Calculated properties

gas-phase reaction Ru(CO)5 → Ru(CO)4 + CO; CCSD(T)//PBE0-D3(BJ); DH_298 (bond dissociation enthalpy) 125.1 kJ mol⁻¹
a-SiCN:H with 39 at.% H (modeled as Si36N22C28H54), one Kr atom, solute at rest in its lowest-energy site in one amorphous cell, centred 2.71 Å from the nearest atom of the solute-free host, minimum solute–host separation r(Kr–H) = 2.75 Å; r2SCAN+rVV10 (remark: the glass is a bond-switching model); harmonic vibrational frequency of the guest's highest mode with the glass atoms frozen 60 cm-1; 2nd highest harmonic frequency from the guest-only partial Hessian 50 cm-1; 3rd highest harmonic frequency from the guest-only partial Hessian 30 cm-1
a-Si3N4 with 4.3 NH2/nm² and 4.3 NH/nm², (cyclopentadienyl)tris(dimethylamido)hafnium adsorbed on a full inhibitor layer of 2,2,6,6-tetramethyl-3,5-heptanedione (enol) (bound by Hthd + NH2* → C11H19O2* + NH3; 1.7 per nm²), surface cell area 1.16 nm²; transition-state theory on ωB97M-V//r2SCAN+rVV10 (remark: not checked against measurements; one patch of a glass that a learned potential made; the slab has a lower form; with estimated vibrations); lg(k_des/s⁻¹), molecular desorption, T = 150 °C 10.2; lg(k_des/s⁻¹), molecular desorption, T = 250 °C 11.9; lg(k_des/s⁻¹), molecular desorption, T = 350 °C 13.1
clean NiAl(110), O atom (bonded to O, and to Al and Ni of the surface; one of 2 alike) of intact adsorbed O3, θ = 1.08 nm⁻²; r2SCAN+rVV10 (remark: at best metastable, as a reacted form is lower); O–O bond length 1.47 angstrom; d(O–Al_surf) 1.87 angstrom; d(O–Ni_surf) 1.97 angstrom; height relative to the topmost heavy atom of the surface before adsorption 1.3 angstrom
SiC in F-43m, No. 216, CTB on (111), rotation twin, n = 2×10²⁰ cm⁻³; LDA on r2SCAN geometries (remark: not checked against measurements); planar fault energy -5.6 mJ/m²
gaseous HfF4(PMe3), name: tetrafluoro(trimethylphosphine)hafnium; binary-encounter-Bethe (BEB) theory on Hartree-Fock orbitals with an ωB97M-V threshold (remark: not checked against measurements; Hartree-Fock's electronic state may differ from DFT's); peak value of the total electron ionisation cross-section Q_ion 17.5 Å²; electron energy at the ionization cross section maximum 93 eV
gaseous TaOCl3⁻, doublet, anion of: trichlorooxotantalum; ωB97X-D3(BJ); interatomic distance d(Ta-O) 1.726 angstrom; shortest centre–ligand Ta–Cl bond distance 2.368 angstrom; maximum Ta–Cl distance (central atom to ligand) 2.402 angstrom; smallest Cl–Ta–Cl valence angle 91 degrees; θ_max(Cl–Ta–Cl) 115 degrees; smallest angle between Ta–Cl and Ta–O bonds at the same Ta atom 110 degrees
adsorbed CH3 on Ir(111) with preadsorbed F at 13.6 atoms/nm², supercell area of 1.03 nm²; rev-vdW-DF2 (remark: this method missed its lab check on clean surfaces); adsorption energy E_ads (negative = bound) -2.49 eV; E_ads − E_ads(clean surface), positive if weaker -0.27 eV
gas-phase reaction Nb(CF3)Cl4 → NbCl4 + CF3; a collision-limit estimate on CCSD(T)//PBE0-D3(BJ) (remark: not checked against measurements); upper bound on log10(k∞/s⁻¹) at 200 °C 3.3; upper bound on log10(k∞/s⁻¹) at 300 °C 6.0; upper bound on log10(k∞/s⁻¹) at 400 °C 7.9
HfN in Fm-3m, randomly placed W atoms on Hf sites, 2.9 per 100 lattice sites, or 6% of the Hf sites, atoms at rest, averaged over directions; PBEsol + Kubo-Greenwood (remark: not checked against measurements); residual (zero-temperature) resistivity 21.2 μΩ-cm; ρ_res/c (c = defect concentration) 7.3 μΩ cm per % of sites
monoclinic (P21/c) ZrO2 with Mg on 6.25% of the cation sites and compensating vacancies on 3.12% of the O sites, clamped to the polar phase's (001) plane at -2% biaxial strain, in its own lowest orientation, one quasi-random Zr30Mg2O62 cell; r2SCAN+rVV10; average Born effective charge of Mg 2.25 e; average Born effective charge of Zr 5.23 e; average Born effective charge of O -2.60 e
La3Pd4Ge4 in Immm, No. 71, r2SCAN-optimized geometry with lattice parameters a < b < c; PBEsol + Boltzmann transport with a constant mean free path (remark: the same calculation in r2SCAN missed its lab check; so anisotropic that a polycrystal's value can lie far from the mean); effective carrier density derived from the magnitude of the averaged Hall coefficient at 295 K 3.71 ×10²² cm⁻³; Hall mobility per nanometre of carrier mean free path (T = 295 K) 0.996 cm² V⁻¹ s⁻¹
Pca2₁ Hf0.5Zr0.5O2 with 3.12% Be on cation sites, compensated by vacancies on 1.56% of O sites, at zero stress, one Zr16Hf15BeO63 SQS realization, spatially uniform switching, roles of polar and spacer layers exchanged; r2SCAN+rVV10 (remark: another path to the same state is lower); saddle-point volume per cation site 36.22 Å³; theoretical E_gap (at the transition state) 4.39 eV
wet-etch step in which HF2⁻(aq) breaks the Si-Si bond of SiH2(OH)-Si(SiH3)2GeH3 (cluster model of SiGe), 3 additional explicit water molecules, 1 M etchant, associative mechanism; r2SCAN-D4/SMD//B3LYP-D4 (remark: this method missed its lab check); relative Gibbs energy of the pre-reactive complex (25 °C, separated reactants as zero) 15.7 kJ mol⁻¹; Gibbs free energy of the first intermediate (adduct) relative to the separated reactants at 25 °C 58.3 kJ mol⁻¹; Gibbs energy of the second transition state relative to the separated reactants (Si-F forms, Si-O breaks and H transfer, 25 °C) 76.7 kJ/mol; Gibbs free energy of the second intermediate (adduct) relative to the separated reactants at 25 °C 19.5 kJ mol⁻¹; Gibbs energy of the third transition state relative to the separated reactants (Si-Si breaks and H transfer, 25 °C) 51.3 kJ/mol; Gibbs free energy of intermediate 3 (bond cleaved, new group on the central atom) relative to the separated reactants at 25 °C 16.2 kJ mol⁻¹
Si in Fd-3m, No. 227, Cu interstitial at the interstitial-type Frank partial dislocation, Burgers vector 1/3⟨111⟩, line along ⟨110⟩, fault plane (111), core structure: 5/7 ring, with every atom fourfold, one defect per 15.4 Å of line; HSE06 on r2SCAN geometries (remark: not checked against measurements); lowest-formation-energy charge state in the dislocation core, EF at midgap 1 e; ground-state charge of the defect in bulk material away from the dislocation, EF at the middle of the band gap 1 e; charge transition level ε(+1/0) at the dislocation core, relative to the bulk VBM 0.74 eV; charge transition level ε(+1/0) in the bulk, relative to the VBM 1.05 eV
clean W(110), surface W atom (bonded to H and 10 W, and to Si of the adsorbate; level with the adsorbate-free surface's top heavy atom) beside reacted SiH2Cl2 (split into SiH2 (on W) and 2 × Cl (on W)), θ = 0.88 nm⁻²; r2SCAN ΔSCF on r2SCAN+rVV10 geometries (remark: its lab check passed, but had no case like this; other products may be lower); W 4f7/2 binding energy (referenced to the Fermi level, calibrated to one measured line) 31.10 eV; EB(W 4f7/2) − EB(substrate W 4f7/2) -0.29 eV; initial-state part of BE(W 4f7/2) − BE(substrate W 4f7/2) -0.24 eV; final-state contribution to the W 4f7/2 core-level shift relative to the substrate peak -0.05 eV